- amorphous InGaZnO4 of low density (5.53 g/cm³), Ga atom (neighbours O at 1.84, 1.86, 1.88 and 1.88 Å; nearest metal In at 3.06 Å; 2.42 Å from the defect) at an O vacancy holding two H (charge +1; as two H on metals; the missing O was bonded to 2 In, 1 Ga and 1 Zn; nearest metals Ga at 1.7 Å, Zn at 2.0 Å, In at 2.6 Å, In at 2.9 Å and Ga at 3.1 Å): HSE06 on r2SCAN geometries (remark: a learned potential made the glass; the structure isn't a minimum in HSE06; this form is never the stable one in HSE06) s-orbital spin population in the atom's PAW sphere -0.003 electrons, p-orbital spin population in the atom's PAW sphere -0.005 electrons, net spin of d character in the atom's projector augmented-wave sphere 0.000 electrons
- amorphous indium gallium zinc oxide with an atomic ratio of In:Ga:Zn = 2:3:1, O atom (neighbours Ga at 1.83 Å (which has 3 O), Ga at 1.90 Å (4 O), In at 2.48 Å (6 O); 3.06 Å from the defect) at an O vacancy holding one H (charge 0; as H on metal; the missing O was bonded to 1 In and 2 Ga; nearest metals Ga at 1.8 Å, Ga at 1.9 Å, In at 2.2 Å, Ga at 3.5 Å and Ga at 3.8 Å): LAK on r2SCAN geometries (remark: a learned potential made the glass; this form is never the stable one in HSE06) s-orbital spin population in the atom's PAW sphere 0.004 electrons, p-orbital spin population in the atom's PAW sphere 0.079 electrons